{"formula": "C12H23NO4", "sg": "No. 9", "xc": "r2SCAN+rVV10 shifted to the HSE06 gap", "refractive index at 589 nm in a direction 14° from the a axis": 1.54, "refractive index at 37° from [001] at a wavelength of 589 nm": 1.58, "refractive index n along [010] at λ = 589 nm": 1.61}
{"formula": "MoNi5", "sg": "No. 189", "xc": "r²SCAN", "PDOS(EF) of molybdenum 4d orbitals per eV per atom of Mo": 1.08, "PDOS(EF) of nickel 3d orbitals per eV per atom of Ni": 0.97}
{"formula": "CsSmS2", "sg": "No. 194", "xc": "r2SCAN+rVV10", "EFG tensor eigenvalue Vzz for Cs [×10²¹ V/m²]": -16.7, "asymmetry parameter of the electric field gradient at Cs": 0.00, "magnitude of CQ(Cs) [MHz]": 1.38, "highest-frequency Cs NQR line [MHz]": 0.296, "EFG tensor eigenvalue Vzz for S [×10²¹ V/m²]": -0.042, "asymmetry parameter of the electric field gradient at S": 0.00}
{"formula": "Pd6Au5Ge", "sg": "Immm", "xc": "r²SCAN", "PDOS(EF) of palladium 4d orbitals per eV per atom of Pd": 0.21, "PDOS(EF) of gold 5d orbitals per eV per atom of Au": 0.091, "PDOS(EF) of germanium 4s orbitals per eV per atom of Ge": 0.066, "PDOS(EF) of germanium 4p orbitals per eV per atom of Ge": 0.33}
{"formula": "FePd8Al2", "sg": "No. 12", "xc": "r²SCAN", "shortest Pd–Al bond length [angstrom]": 2.49, "shortest Fe–Pd bond length [angstrom]": 2.54}
{"formula": "Sr3Au4Ga2", "sg": "No. 12", "xc": "r²SCAN", "mean atomic volume [Å³ per atom]": 24.6}
{"formula": "Zr4In2BN", "sg": "P-3m1", "xc": "r²SCAN", "PDOS(EF) of zirconium 4d orbitals per eV per atom of Zr": 0.59, "PDOS(EF) of indium 5s orbitals per eV per atom of In": 0.030, "PDOS(EF) of indium 5p orbitals per eV per atom of In": 0.17, "PDOS(EF) of boron 2p orbitals per eV per atom of B": 0.12, "PDOS(EF) of nitrogen 2p orbitals per eV per atom of N": 0.029}
{"formula": "LuAgW2O8", "sg": "No. 12", "xc": "r²SCAN", "mean atomic volume [Å³ per atom]": 12.4}
{"formula": "BiI3-type FeCl3", "xc": "r2SCAN+U+rVV10", "largest sphere-integrated spin magnetic moment [Bohr magnetons]": 4.06, "experimental value": "ordered moment 4.3 μB (for Fe, 4.2 K)"}
{"formula": "Ba2BeP2", "sg": "Ibam", "xc": "r2SCAN+rVV10", "energy above hull (E_hull) [meV per atom]": 0.0, "cohesive energy [eV atom⁻¹]": 4.17, "D_calc [g/cm³]": 4.34}
{"formula": "Ba4Ag3", "sg": "No. 166", "xc": "r²SCAN", "real part ε1 of the complex permittivity for 633 nm light": -1.2, "imaginary part of the relative permittivity at 633 nm": 3.3}
{"formula": "Sc2Au6Zn", "sg": "No. 136", "xc": "r²SCAN", "worst-axis ρ0λ [×10⁻¹⁶ Ω m²]": 19.6}
{"formula": "ZrTiPt6", "sg": "No. 123", "xc": "r²SCAN", "ratio of absorption cross-section to particle volume for a small sphere suspended in water at wavelengths of 400 to 700 nm [μm²/μm³]": 6.6, "ratio of absorption cross-section to particle volume for a small sphere suspended in water at wavelengths of 700 to 1350 nm [μm²/μm³]": 2.1}
{"formula": "Sr2NiIn2", "sg": "No. 12", "xc": "r²SCAN", "elastic stiffness constant C44 [GPa]": 21.3, "elastic stiffness constant C55 [GPa]": 24.4, "elastic stiffness constant C66 [GPa]": 15.7, "elastic stiffness constant C15 [GPa]": -1.3, "elastic stiffness constant C25 [GPa]": 7.6, "elastic stiffness constant C35 [GPa]": -2.8}
{"formula": "Y2MnNi4Ge3", "sg": "No. 115", "xc": "r²SCAN", "EFG tensor eigenvalue Vzz for Y [×10²¹ V/m²]": -2.70, "asymmetry parameter of the electric field gradient at Y": 0.78, "EFG tensor eigenvalue Vzz for Mn [×10²¹ V/m²]": 0.80, "asymmetry parameter of the electric field gradient at Mn": 0.00, "magnitude of CQ(Mn) [MHz]": 6.35, "highest-frequency Mn NQR line [MHz]": 1.91}
{"formula": "TiRu6Si5", "sg": "No. 65", "xc": "r²SCAN", "Ti 3d orbital occupancy per atom": 2.8, "titanium 3d band centre (filled states only, Fermi level at zero) [eV]": -3.67, "Ru 4d orbital occupancy per atom": 7.5, "ruthenium 4d band centre (filled states only, Fermi level at zero) [eV]": -3.76, "Si 3p orbital occupancy per atom": 2.6, "silicon 3p band centre (filled states only, Fermi level at zero) [eV]": -5.63}
{"formula": "Cs2Hg3Cl8", "sg": "No. 12", "xc": "r2SCAN+rVV10", "mean Bader charge on cesium atoms [e]": 0.88, "mean Bader charge on mercury atoms [e]": 0.90, "mean Bader charge on chlorine atoms [e]": -0.56}
{"formula": "Nb10Ge6B", "sg": "No. 162", "xc": "r²SCAN", "shortest Nb–B bond length [angstrom]": 2.29, "shortest Nb–Ge bond length [angstrom]": 2.66, "distance between nearest niobium atoms [angstrom]": 2.66}
{"formula": "Sr3Pd3Cu2", "sg": "No. 63", "xc": "r²SCAN", "R at λ = 450 nm [%]": 42, "R at λ = 550 nm [%]": 46, "R at λ = 633 nm [%]": 48, "R at λ = 650 nm [%]": 49}
{"formula": "La3YSb2", "sg": "No. 72", "xc": "r2SCAN+rVV10", "distance between nearest lanthanum atoms [angstrom]": 3.24, "distance between nearest yttrium atoms [angstrom]": 3.24, "shortest Y–Sb bond length [angstrom]": 3.31, "shortest La–Sb bond length [angstrom]": 3.34}
{"formula": "Hf2Rh2BiSb", "sg": "No. 6", "xc": "r2SCAN shifted to the HSE06 gap", "refractive index n along [100] at λ = 589 nm": 4.70, "refractive index n along [010] at λ = 589 nm": 4.71, "refractive index at 589 nm normal to the ab plane": 4.73}
{"formula": "GeTeSe", "sg": "No. 12", "xc": "r2SCAN+rVV10", "E_form [eV atom⁻¹]": -0.11}
{"formula": "ScPt3Zn2", "sg": "P-3m1", "xc": "r²SCAN", "ratio of absorption cross-section to particle volume for a small sphere suspended in water at wavelengths of 400 to 700 nm [μm²/μm³]": 25, "ratio of absorption cross-section to particle volume for a small sphere suspended in water at wavelengths of 700 to 1350 nm [μm²/μm³]": 4.4}
{"formula": "Zr2MoRu", "sg": "No. 123", "xc": "r²SCAN", "EFG tensor eigenvalue Vzz for Mo [×10²¹ V/m²]": 4.42, "asymmetry parameter of the electric field gradient at Mo": 0.00, "magnitude of CQ(Mo) [MHz]": 2.35, "highest-frequency Mo NQR line [MHz]": 0.706, "EFG tensor eigenvalue Vzz for Ru [×10²¹ V/m²]": -3.37, "asymmetry parameter of the electric field gradient at Ru": 0.00}
{"formula": "CoIr2Zn", "sg": "No. 160", "case": "193Ir Mössbauer spectrum", "xc": "r²SCAN", "⟨δ⟩ relative to Ir metal [mm/s]": 0.22}
{"formula": "ZrInSn2", "sg": "No. 123", "xc": "r²SCAN", "magnitude of CQ(In) [MHz]": 383, "highest-frequency In NQR line [MHz]": 63.8, "EFG tensor eigenvalue Vzz for Sn [×10²¹ V/m²]": 10.2, "asymmetry parameter of the electric field gradient at Sn": 0.00}
{"formula": "Hf9Mo4Co", "sg": "P63/mmc", "xc": "r²SCAN", "E_form [eV atom⁻¹]": -0.15}
{"formula": "LaPu2O6", "sg": "No. 71", "xc": "r²SCAN", "density of states at the Fermi level with spin-orbit coupling [per eV per atom]": 0.29}
{"formula": "TiCrSi", "sg": "No. 189", "xc": "r²SCAN", "Ti 3d orbital occupancy per atom": 3.0, "titanium 3d band centre (filled states only, Fermi level at zero) [eV]": -2.16, "Cr 3d orbital occupancy per atom": 5.2, "chromium 3d band centre (filled states only, Fermi level at zero) [eV]": -2.28, "Si 3p orbital occupancy per atom": 3.1, "silicon 3p band centre (filled states only, Fermi level at zero) [eV]": -3.68}
{"formula": "Rh2AuIn", "sg": "No. 123", "xc": "r²SCAN", "PDOS(EF) of rhodium 4d orbitals per eV per atom of Rh": 1.03, "PDOS(EF) of gold 5d orbitals per eV per atom of Au": 0.34, "PDOS(EF) of indium 5s orbitals per eV per atom of In": 0.056, "PDOS(EF) of indium 5p orbitals per eV per atom of In": 0.088}
{"formula": "ScPtGa2", "sg": "No. 63", "xc": "r²SCAN", "bulk modulus B [GPa]": 130}
{"formula": "Pb2(PO4)I", "sg": "No. 14", "xc": "r2SCAN shifted to the HSE06 gap+SOC", "direct absorption edge (α = 1 μm⁻¹) [eV]": 3.35, "theoretical optical absorption onset relative to Eg [eV]": 0.13, "direct absorption edge (α = 10 μm⁻¹) [eV]": 3.58, "α at 589 nm (direct transitions only) [per μm]": 0.00, "photovoltaic efficiency limit of a 0.5 μm film from direct optical transitions [%]": 2.0}